Calculated properties

HSE12s predicts that monoclinic La₈Bi₂AsP₃Te₂ (C2/m, no. 12) has a density of states within about 0.4 eV of the Fermi energy of 0.284 states/eV per atom and an enthalpy of mixing ΔH_mix from the P2/m end members La₄BiAs₂Te and La₄BiP₂Te of 0.698 meV/atom. rVV10 gives a Sb-for-Te substitution (Sb(Te)) (site 4 of 5) in monoclinic HfSeTe (Cm, no. 8) (on 1 of 10 sublattice sites) a density of states within about 0.4 eV of the Fermi energy of 0.242 states/eV per atom. HSE06 gives triclinic Ir₃RhP₈ (P1, no. 1) a volume of 15.0 Å³ per atom. optPBE-vdW gives Hf4SnSe9Te (Cm) (remark: doubtful: the gap is so narrow that the bands may be crossed or inverted) a calculated direct band gap of 0.418 eV. PET-OMAD-S (machine-learned potential) predicts that a neutral Ge vacancy (V(Ge)) (site 3 of 4) in monoclinic Sn₃Ge₄Si₅ (Cm, no. 8) (24-atom supercell, elemental reference states) has a formation energy E_f of 1.65 eV. r2SCAN gives orthorhombic CuBiSF₂ (Cmcm, no. 63) a mh* (harmonic average over directions) of 0.795 m₀. r2SCAN predicts that Nb4Ag3AuIn4 (Imm2) has a density of states within about 0.4 eV of the Fermi energy of 0.838 states/eV per atom and an enthalpy of mixing ΔH_mix from the P63/mmc end members NbAuIn and NbAgIn of 0.458 meV/atom. r2SCAN predicts that the neutral In self-interstitial (Inᵢ) in tetragonal La₂Pd₃InSn₄ (P-4m2, no. 115) (periodic cell with 30 atoms) has a density of states within about 0.4 eV of the Fermi energy of 0.396 states/eV per atom.